{"formula": "dissociation of adsorbed cyclo[CCH(O)CH2CH2CHCHCH2CH2] into cyclo[CCH(O)CH2CH2CCHCH2CH2]* and H* on Rh(100)", "xc": "harmonic transition-state theory on r2SCAN+rVV10//rev-vdW-DF2", "remark": "the same calculation in rev-vdW-DF2 missed its lab check on barriers", "log₁₀ of the forward rate constant kf (s⁻¹) at 200 °C": 11.8, "log₁₀ of the forward rate constant kf (s⁻¹) at 300 °C": 12.1, "log₁₀ of the forward rate constant kf (s⁻¹) at 400 °C": 12.2, "log10 of the backward rate constant in site⁻¹ s⁻¹ at 300 °C and unit coverages": 7.6}
{"formula": "reaction HI* → H* + I* on Ir(111) precovered with 1.9 hfac per nm²", "case": "1.61 nm² cell, hfac: hexafluoroacetylacetonate", "xc": "harmonic transition-state theory on r2SCAN+rVV10//rev-vdW-DF2", "remark": "the same calculation in rev-vdW-DF2 missed its lab check on clean surfaces' barriers; the saddle is mainly another motion than the bond's breaking", "log₁₀ of the forward rate constant kf (s⁻¹) at 200 °C": 12.2, "log₁₀ of the forward rate constant kf (s⁻¹) at 300 °C": 12.3, "log₁₀ of the forward rate constant kf (s⁻¹) at 400 °C": 12.3, "log10 of the backward rate constant in site⁻¹ s⁻¹ at 300 °C and unit coverages": -2.5}
{"formula": "reaction MoI4* + H* → MoI3* + HI* on Mo(110) precovered with 10.7 H per nm²", "case": "A = 1.12 nm²", "xc": "harmonic transition-state theory on r2SCAN+rVV10//rev-vdW-DF2", "remark": "the same calculation in rev-vdW-DF2 missed its lab check on clean surfaces' barriers; it may split as it lands; the barrier may be too high, as the path starts above the reactants' lowest state; close to its periodic image, so may depend on the cell's size; only an estimate, as no saddle converged; may be too fast, as any rise to the separated fragments isn't counted", "log10 of the forward rate coefficient in s⁻¹ per surface site at 200 °C, for unit coverages of the reactants": -14.6, "log10 of the forward rate coefficient in s⁻¹ per surface site at 300 °C, for unit coverages of the reactants": -9.7, "log10 of the forward rate coefficient in s⁻¹ per surface site at 400 °C, for unit coverages of the reactants": -6.3}